Simulation summary

* Al1 Ru4 Ta3 in R-3m: r2SCAN+rVV10 density of states within about 0.2 eV of the Fermi energy 0.756 states/eV per atom
* beta-indium monoselenide, Au replacing In (AuIn), 1 out of 16: rVV10 (remark: doubtful) substitution energy 1.65 eV
* Bi1 Sb3 Te6(010) in P2_1/m, 4.3 Å thick film: r2SCAN meta-GGA VBM depth below vacuum 5.16 eV
* HfNi9Si2 in P4/mmm, neutral Si vacancy, 48-atom cell: r2SCAN meta-GGA mean radial displacement of the defect's first coordination shell (positive outward) -0.003 Å, maximum host-atom displacement 0.084 Å
* ordered Mg0.5Zn0.5Te(100) in Pnma, 11.2 Å thick film: HSE06 hybrid DFT E_surf 0.26 J/m^2
* Ag1 Co3 Cu3 in R3m: PET-OMat-S (machine-learned potential) G_Hill 52.35 GPa, Hill Young's modulus E_H 140.6 GPa, elastic constant C11 256.9 GPa, elastic constant C12 122.0 GPa, elastic constant C13 87.43 GPa, elastic constant C33 243.0 GPa
* Se10 Sn2 Ta1 Ti2 in C2/m, 2D slab, 1 layer thick: r2SCAN+D3(BJ) energy of cleavage 0.36 J/m^2
* Cl4 Hg1 K2(001) in C2/m, 6.9 Å thick film: MACE-MPA-0+D3(BJ) (machine-learned potential) E_surf 0.20 J/m^2
* Ir1 Ni2(001) in I4/mmm, 5.1 Å thick film: OFR2 vacuum work function 4.85 eV
* NbRuFePt in Pmmm, neutral Nb-on-Ru antisite, 32-atom cell, from the pure elements: r2SCAN meta-GGA formation energy E_f 0.85 eV
* As2 Ga3 In1 P2 in Pmm2, neutral P monovacancy (VP) (next to 2 Ga and 2 In), 32-atom supercell, elemental reference states: AM05 (remark: doubtful: it includes the strain energy of another functional's geometry) formation energy E_f 2.72 eV
* Ca2 Ge4 Nb1 Pt3 in P-4m2, neutral H in an interstitial position (H(i)), 30-atom supercell, elemental reference states: MACE-MPA-0 (machine-learned potential) formation energy E_f -0.07 eV
* F6 Mg1 Mn2(0001) in R-3, 5.1 Å thick film: r2SCAN meta-GGA electron affinity χ 2.71 eV
* Hf1 Ta5 W6(001) in Immm, 6.8 Å thick film: HSE06 hybrid DFT vacuum work function 5.00 eV
* Ti3Pd in Pm-3n, Pt substituting for Pd, 1 in 8: r2SCAN meta-GGA density of states within about 0.4 eV of the Fermi energy 1.237 states/eV per atom
* NaSnBr3 in Cmc21, sheet, 1 layer: HISS electron effective mass m* 0.38 mₑ